PBEsol gives A15 V3Au (space group Pm-3n) (+1% uniaxial strain along [001]) a density of states N(E) averaged over approximately EF ± 0.2 eV of 1.763 states/eV per atom, a strain-induced change in total energy of 1.197 meV atom⁻¹ and a uniaxial stress (+ tensile, − compressive) of 2.967 GPa.